First-principles data

Calculations on Ta solute atom at the Σ3 (111) symmetric tilt grain boundary about [1-10] in fcc Rh (most energetically favourable site, 1 impurity atom per 0.75 nm²) with DFT-r2SCAN yield a d_min(Ta-Rh) at the Ta solute of 2.68 angstrom, a Bader charge of the Ta solute of 1.62 e and a Voronoi volume VV of solute Ta of 13.7 Å³.